AgS2Sc (Pnma, orthorhombic) | r2SCAN | net magnetization: 0.00 μB per atom
CGe11Mn12O36 (P1, triclinic) | HSE06 (remark: the magnetic order is undecided) | net magnetization: 0.00 μB per atom
W3Re2O16 (C2) | r2SCAN+U+rVV10 | net magnetization: 0.00 μB per atom
Bi3FeO12Sr2 (P-31m, trigonal) | HSE06 | net magnetization: 0.00 μB per atom
Al2BCa2Ru2 (I4/mmm, tetragonal) | r2SCAN | net magnetization: 0.00 μB per atom
Zn3Ga10GeAs14 (C2) | r2SCAN | net magnetization: 0.00 μB per atom
Pb2HfO4 (P42/mbc) | HSE06 | net magnetization: 0.00 μB per atom
ThScAl (P4mm) | r2SCAN | net magnetization: 0.00 μB per atom